Calculated properties

Crystal & Space group & Case & Theory & Remark & Result \\
\hline
single Sn adatom on monolayer MoTe2 & - & not reacted with the substrate & rev-vdW-DF2 & the same calculation in r2SCAN+rVV10 missed its lab check; the program warned about an electronic state & energy required to remove the adatom from the surface to vacuum as a free atom 1.18 eV \\
ZrN & Fm-3m & Ti randomly substituted for Zr, 12.0 defects per 100 lattice sites, i.e. 24% of the Zr sublattice & r2SCAN on PBEsol geometries & - & approximate Zr share of the projected DOS at the Fermi level 47 %; approximate N share of the projected DOS at the Fermi level 15 %; approximate Ti share of the projected DOS at the Fermi level 38 % \\
wurtzite ZnO & P63mc & Na on Zn's site next to a vacancy of O, charge 0, spin 1/2, about Cs symmetry, nucleus: Zn with 3 O at 1.93 to 1.94 Å, with the most spin, mean of 2 alike & HSE & this charge is never the stable one; the isotropic part lacks core polarization & isotropic hyperfine coupling constant of ⁶⁷Zn 108 MHz; axial hyperfine parameter b(⁶⁷Zn) (where A∥ = a + 2b) 6.88 MHz \\
reaction AlH(CH3)2* → AlH(CH3)* + CH3* on Al/Sc-terminated Al3Sc(111) precovered with 2.5 Me-amd per nm² & - & 2.03 nm² cell, Me-amd: N,N'-dimethylacetamidinate & rev-vdW-DF2 & this method missed its lab check on clean surfaces' barriers; the barrier may be too high, as the path starts above the reactants' lowest state; the surface itself rearranges; the layer rearranges into a higher form than its reference, and a lower one may exist; the clean surface's cell may differ in width & transition-state energy relative to that on the clean surface, both referenced to the gas phase 0.36 eV \\
amorphous Ga-Zn oxide (Ga:Zn = 1:2) & - & O atom (of a hydroxyl; neighbours Zn at 2.04 Å (which has 4 O), Zn at 2.05 Å (4 O), Zn at 2.12 Å (4 O); H at 0.979 Å; 0.98 Å from the defect) at interstitial H (charge +1; as a hydroxyl; nearest metals Zn at 2.3 Å, Zn at 2.4 Å, Ga at 2.5 Å, Zn at 2.5 Å and Zn at 2.5 Å) & HSE06 ΔSCF on r2SCAN geometries & a learned potential made the glass; without the cell's charged background, about 0.2 eV higher per unit of positive charge & O 1s core-level binding energy shift relative to the O average in the defect-free film 1.67 eV \\
a-In-Zn-O (cation ratio In:Zn = 1:2) & - & O atom (bonded to 1 In and 2 Zn; to 2 In and 2 Zn without the defect; 3.38 Å from the defect) at interstitial H (charge -1; as a hydroxyl; nearest metals Zn at 2.3 Å, In at 2.4 Å, Zn at 2.5 Å, Zn at 2.6 Å and In at 3.1 Å) & r²SCAN & such values missed their lab check; a learned potential made the glass; it may ionize in a larger cell; metals trap two of the electrons, and in HSE06 such forms are almost never as stable as charge +1; includes a lasting rearrangement of the glass & ¹⁷O quadrupole coupling constant (C_Q) 5.10 MHz; η_Q 0.50 \\
freestanding (100)-oriented tetragonal Hf0.5Zr0.5O2 (P42/nmc) thin film with a thickness of 8 cation layers & - & Miller indices referred to a 3.6 × 3.6 × 5.2 Å cell, alternating Hf and Zr planes, 1 O adsorbed as peroxide per 37 Å² cell on each surface & r2SCAN+rVV10 & not checked against measurements; the bare film is only metastable; it may have no barrier to the lower form; only metastable & ΔE_rxn for bare film + O2 → surface peroxide, per O added (negative if exothermic) -0.037 eV; ionisation energy change ΔIE from the bare film (bulk band-edge reference, two-face average) -0.22 eV \\
bare (110)-oriented tantalum surface & - & O atom (bonded to 3 Ta of the surface) of reacted OH (split into O (on Ta) and H (on Ta)), adsorbate coverage of 0.81 per nm² & PBEsol ΔSCF on r2SCAN+rVV10 geometries & not checked against measurements; other products may be lower & shift in O 1s core ionisation energy (binding energy plus adsorbate-free surface work function) relative to oxygen attached to 2 H in H2O gas -4.28 eV \\
zinc-blende GaP & - & Cd_Ga-O_P associate, charge -2, Cs symmetry, atom: the defect's O, with 2 Ga and 1 Cd as neighbours & r²SCAN & - & highest single-atom vibrational wavenumber with all other atoms frozen 619 cm^-1; middle principal Einstein frequency of the atom with the rest of the lattice held fixed 347 cm^-1; lowest principal Einstein frequency of the atom with the rest of the lattice held fixed 159 cm^-1 \\
amorphous In-Ga oxide (In:Ga = 1:1) & - & O atom (bonded to 2 In and 1 Ga at 1.92 to 2.10 Å), defect-free, quenched sample 6 & r2SCAN with semicore states & such values missed their lab check; a learned potential made the glass & ¹⁷O quadrupole coupling constant (C_Q) 4.34 MHz \\
zinc-blende GaAs & - & Be_Ga-V_As associate, charge +1, spin 1/2, about Cs symmetry, nucleus: Ga with 4 As at 2.45 to 2.48 Å, 4.04 Å from the atom with the most spin, mean of 2 alike & r2SCAN on HSE06 geometries & this charge is never the stable one & spin-up minus spin-down electron count in the atom's Voronoi cell 0.017 electrons \\
rutile TiO2 & - & Mg_Ti-V_O associate, charge 0, atom: O with 2 Ti at 1.85 to 1.87 Å and 1 Mg at 1.94 Å, 1.9 Å from the defect & r²SCAN & - & ground-state Bader charge of O -1.19 e; O Bader charge variation ΔQ with respect to the perfect lattice -0.02 e \\
bare GaN (10-10) substrate & - & O atom (in C4H10AlO; bonded to C and Al, and to Ga of the surface) of reacted AlMe2(OiPr) (split into C4H10AlO (on Ga and N) and CH3 (on Ga)), adsorbate coverage of 1.01 per nm² & r2SCAN+rVV10 & other products may be lower & bond distance R(O–C) 1.46 Å; bond distance R(O–Al) 1.86 Å; length of the O-Ga bond to the substrate 2.02 Å; perpendicular height above the outermost heavy atom of the adsorbate-free substrate 1.6 Å \\
amorphous HfSiO4 & - & reaction Si-O + H2S → Si-SH + H-O of one molecule with one Si-O bond, at one 1.62 Å bond picked as typical, with the attacked Si bonded to 4 O, and the leaving O to 2 Si at an angle of 138° to the bond & r2SCAN on r2SCAN+rVV10 geometries & the same calculation in r2SCAN+rVV10 missed its lab check on reaction energies; a learned potential made the glass; other bonds change too; the search is unsure in glasses with a metal & ΔE_rxn (vs. free molecule + empty glass, negative = favourable) 1.28 eV \\
wurtzite AlN & P63mc & Li_Al-Ti_Al associate, spin-1/2 center with charge 0, near-Cs symmetry & r2SCAN on HSE06 geometries & - & sum of Al atomic spin populations 0.00 electrons; sum of Li atomic spin populations 0.02 electrons; sum of N atomic spin populations 0.98 electrons; sum of Ti atomic spin populations 0.00 electrons \\
CCHCHCC(ads) on O-precovered Rh(211) with an O areal density of 16.9 × 10^14 cm⁻² & - & 1.07 nm² of surface per periodic cell & optB88-vdW//rev-vdW-DF2 & the same calculation in rev-vdW-DF2 missed its lab check on clean surfaces; the surface itself rearranges; the layer rearranges into a higher form than its reference, and a lower one may exist; the layer has a lower arrangement that the search missed; may include a further rebuilding of the surface; the layer is metastable & energy of formation from CH4(g) and H2(g) 7.40 eV; ΔE_ads relative to the clean surface (positive = weaker adsorption) 2.25 eV \\